Formula, Functional, Remark, Thermochemical threshold energy at 0 K [eV]
the gas-phase dissociative electron attachment e⁻ + PbCl2 → PbCl + Cl⁻, r2SCAN-D4//ωB97X-D3(BJ), not checked against measurements, -0.12